With r²SCAN, we obtain for Ag3 Ir3 Mo2 W4 in Pm (-3% biaxial strain in the (001) plane, other dimensions held) an average nearest-neighbor distance of 2.679 Å, a minimum distance from Ag to its nearest neighbors of 2.678 Å and a d_max from Ag to its first coordination shell of 2.813 Å.
Calculations on Ru4GeSi3 in R3 (on the lattice of Ni4GeSi3) with PBEsol yield an average nearest-neighbor distance of 2.330 Å and an average distance from the Ru site to its 13 nearest neighbors of 2.585 Å.
Calculations on Ir1 Mn3 in P6₃/mmc (+1.6% biaxial strain in the (11-20) plane, other dimensions held) with PBEsol yield an average nearest-neighbor distance of 2.445 Å, a minimum distance from Mn to its nearest neighbors of 2.404 Å and a d_max from Mn to its first coordination shell of 2.751 Å.
With PBE, we obtain for Ruddlesden–Popper bilayer strontium ruthenate in I4/mmm (-2.25% uniaxial strain along [110], other dimensions held) an average nearest-neighbor distance of 2.120 Å, a minimum distance from Sr to its nearest neighbors of 2.440 Å and a d_max from Sr to its first coordination shell of 2.818 Å.
Calculations on N2 Ta1 W1 in Imm2 (+2.25% shear strain between [100] and [001]) with PBE yield an average nearest-neighbor distance of 2.204 Å, a minimum distance from W to its nearest neighbors of 2.204 Å and a d_max from W to its first coordination shell of 2.242 Å.
Calculations on Al2 Ca1 Hf1 O6 in Imm2 (on the lattice of SrAl2HfO6) with PBE yield an average nearest-neighbor distance of 1.971 Å and an average distance from the Ca site to its 5 nearest neighbors of 2.393 Å.
With PBE, we obtain for W6PtAl in Pm-3 (+1.5% biaxial strain in the (001) plane, other dimensions held) an average nearest-neighbor distance of 2.580 Å, a minimum distance from W to its nearest neighbors of 2.476 Å and a d_max from W to its first coordination shell of 3.114 Å.
With PBE, we obtain for Ga8 P7 Sb1 in Cm (+4.5% uniaxial strain along [010], other dimensions held) an average nearest-neighbor distance of 2.417 Å, a minimum distance from P to its nearest neighbors of 2.357 Å and a d_max from P to its first coordination shell of 2.479 Å.